First-principles data

Within rev-vdW-DF2 on r2SCAN+rVV10 geometries, one Ne atom in amorphous SiCN:H with a hydrogen content of 39 at.% (simulation cell Si36N22C28H54) (most stable location in one simulation box, center-to-nearest-atom distance in undisturbed glass: 2.72 Å, shortest contact: Ne···H 2.73 Å) (remark: not checked against measurements; the glass is a bond-switching model) is found to have an E_sol (vs. free gas, < 0 if bound) of -0.09 eV.
Within scalar-relativistic PBE0, a pair of neutral Sc and Sr atoms in vacuum (lowest state found, impact parameter b = 0, vs. E_cm) (remark: not checked against measurements) is found to have a closest-approach distance at 1000 eV of 0.560 Å and a closest-approach distance at 3000 eV of 0.3856 Å.
the gas-phase dissociative ionization e⁻ + Zr(OMe)3(SMe) → Zr(OMe)2(SMe) + OCH3⁺ (rearranged) + 2 e⁻ was studied in PBE0-D3(BJ)//ωB97X-D3(BJ) (remark: not checked against measurements), where its minimum energy thermochemically required for the reaction at 0 K equals 12.08 eV.
Within PBEsol + defect scattering theory, interstitial Si in Zr2Si (space group I4/mcm) (remark: not checked against measurements) is found to have an isotropic average of the dilute-limit defect resistivity per at.% of 37.2 μΩ cm per at.%.
Within DD-PBE0, N-doped amorphous In-Ga-O (one N_O, In:Ga = 1:2) (site-averaged value) (remark: a learned potential made the glass; not checked against measurements, and a related check on crystals missed; a single hole may be bound too weakly) is found to have a transition level ε(1+/0) measured down from the CBM of 1.41 eV, a transition level ε(0/1−) measured down from the CBM of 1.57 eV, a transition level ε(1+/0) measured from the VBM of 2.54 eV and a transition level ε(0/1−) measured from the VBM of 2.38 eV.
atomic C adsorbed on Ru(0001) precovered with 3.9 N per nm² (1.02 nm² cell) was studied in r2SCAN+rVV10//rev-vdW-DF2 (remark: the same calculation in rev-vdW-DF2 missed its lab check on clean surfaces; the layer rearranges into a higher form than its reference, and a lower one may exist; the search may have missed a lower arrangement of the layer), where its formation energy ΔE_f with respect to gaseous CH4 and H2 equals 2.10 eV and its E_ads − E_ads(clean surface), positive if weaker equals 0.97 eV.
The reaction O-H* + BCl3 → O-BCl2* + HCl (first ligand exchange) on silanol-terminated SiO2(101) in the α-cristobalite structure, α_OH = 4.9 OH/nm² (single silanols only) (cell cross-section 1.63 nm² parallel to the surface) was studied in ωB97M-V//r2SCAN+rVV10 (remark: not checked against measurements; other bonds change too), where its ΔE_rxn from the separated reactants to the separated products equals -0.68 eV, its reaction energy from separated reactants to adsorbed products, before desorption equals -1.06 eV and its energy of desorption of the gaseous product equals 0.38 eV.
dissociative ionization of gaseous SiHFI2 into SiHI2 + F⁺ + 2 e⁻ by electron impact was studied in PBE0-D3(BJ)//ωB97X-D3(BJ) (remark: not checked against measurements), where its minimum energy thermochemically required for the reaction at 0 K equals 23.47 eV.
Within HSE06 at r2SCAN's lattice, the hydrogen interstitial in orthorhombic HfO2 (space group Pca21, no. 29) (charge -1, C1 symmetry, local vibrational mode: the 2nd highest of 3) is found to have a harmonic wavenumber for a supercell of 96 lattice sites with single-k-point sampling of 1359 cm-1.
an orthorhombic (Pca2_1) Hf0.5Zr0.5O2(111) ferroelectric capacitor with Ru(0001) electrodes at zero bias (6 cation planes thick, ordered alloy, hcp Ru strained to fit the film, abrupt single-domain model, polarization counted from cubic fluorite, polarized from bottom to top, with one added H atom just above cation plane 5 from the bottom (by its place in the cubic fluorite), one per 45 Å², neutral cell) was studied in PBEsol on r2SCAN+rVV10 geometries (remark: not checked against measurements), where its formation energy of the added H (relative to H2 at 0 K, uncorrected) equals 0.36 eV.
Within r2SCAN, an unsupported nanowire of diameter 0.48 nm with its axis along [111], made of cubic Cu (space group Fm-3m, no. 225) (10 atoms/cell) is found to have a fraction of bulk bonds broken in the ideal cut (bond cutoff 3.03 Å) of 50 % and a fraction of atoms with CN < CN_bulk in the ideal bulk-truncated structure of 100 %.
Within r2SCAN on HSE06 geometries, the titanium interstitial in 4H-SiC (space group P63mc, no. 186) (4H polytype, charge +3, spin 1/2, about Cs symmetry, nucleus: C with 4 Si at 1.77 to 1.90 Å, 3.96 Å from the atom with the most spin) (remark: a mean over unlike nuclei or directions; in a test radical the isotropic part was over 25% off the all-electron value) is found to have an isotropic ¹³C hyperfine coupling constant of 6.92 MHz and an anisotropic ¹³C HFC A_aniso (A∥ = A_iso + 2A_aniso) of 0.94 MHz.